- the reaction BH2* → BH* + H* on Mo(321): rev-vdW-DF2 B-H distance in the transition state (breaking bond) 1.79 Å, magnitude of the transition state's imaginary frequency (rigid slab) 763 cm-1, net Bader charge on the adsorbate in the transition state -0.95 e, zero-point correction to the forward barrier -0.09 eV
- BH2F* dissociation to BHF* + H* at the (110) surface of tungsten: rev-vdW-DF2 B-H distance in the transition state (breaking bond) 1.58 Å, magnitude of the transition state's imaginary frequency (rigid slab) 240 cm-1, net Bader charge on the adsorbate in the transition state -0.81 e, zero-point correction to the forward barrier -0.09 eV
- BHCl2* dissociation to BCl2* + H* at the (111) surface of copper: rev-vdW-DF2 B-H distance in the transition state (breaking bond) 1.92 Å, magnitude of the transition state's imaginary frequency (rigid slab) 737 cm-1, net Bader charge on the adsorbate in the transition state -0.39 e, zero-point correction to the forward barrier -0.12 eV
- BHCl* dissociation to BCl* + H* at the (111) surface of nickel: rev-vdW-DF2 B-H distance in the transition state (breaking bond) 1.75 Å, magnitude of the transition state's imaginary frequency (rigid slab) 507 cm-1, net Bader charge on the adsorbate in the transition state -0.04 e
- elementary step BH* → B* + H* on F/Ir(211) (F precoverage 14.6 nm⁻²), cell cross-section 1.09 nm^2: rev-vdW-DF2 (remark: the layer has a lower arrangement that the search missed; the layer rearranges into a lower form than its reference) B-H distance in the transition state (breaking bond) 1.98 Å, magnitude of the transition state's imaginary frequency (rigid slab) 371 cm-1, net Bader charge on the adsorbate in the transition state 0.39 e, zero-point correction to the forward barrier -0.08 eV
- BH3* dissociation to BH2* + H* at the (111) surface of rhodium: rev-vdW-DF2 B-H distance in the transition state (breaking bond) 1.95 Å, magnitude of the transition state's imaginary frequency (rigid slab) 276 cm-1, net Bader charge on the adsorbate in the transition state 0.11 e, zero-point correction to the forward barrier -0.06 eV
- decomposition of the BH adsorbate to B and H adatoms on cobalt (0001): rev-vdW-DF2 B-H distance in the transition state (breaking bond) 1.92 Å, magnitude of the transition state's imaginary frequency (rigid slab) 663 cm-1, net Bader charge on the adsorbate in the transition state -0.12 e, zero-point correction to the forward barrier -0.07 eV